DFT results

With vdW-DF-cx, we obtain for SrBa5S3I6 [Cm] (remark: doubtful: it includes the strain energy of another functional's geometry) an energy of mixing ΔE_mix (reference states: Sr2SI2 and Ba2SI2, both in space group R-3m) of 3.226 meV atom⁻¹.

Calculations on SrBaSI2 [P1] with B1WC (remark: doubtful: it includes the strain energy of another functional's geometry) yield an energy of mixing ΔE_mix (reference states: Sr2SI2 and Ba2SI2, both in space group R-3m) of 4.607 meV atom⁻¹.